First-principles data

Q: What does HSE06 ΔSCF on r2SCAN+rVV10 geometries give for an F atom (in a molecule with no bond to the surface; bonded to Cl; F-Cl 1.63 Å) of intact adsorbed ClF3 on F-terminated m-HfO<sub>2</sub>(-111) (18.3 F nm⁻²) (surface coverage 0.76 nm⁻²) (remark: its lab check passed, but had no case like this; the surface is metastable, as it has a lower form; partly dissociated, with a bond stretched by over 18%; a bond of the surface opens; less sure, as electrons probably drifted into a level that the hole pulls down)?
A: The F 1s binding energy (referenced to the vacuum level of the adsorbate-free surface, calibrated to one measured line) is 694.15 eV.